DFT results

thallium gallium disulfide (TlGaS<sub>2</sub>) [I4/mcm]; HSE06@PBE; computed smallest direct gap: 1.248 eV; vs measured: TlGaS2 (monoclinic, C2/c): smallest direct gap 2.62 eV (single crystal, low temperature, exciton peak plus estimated exciton binding energy, exciton absorption)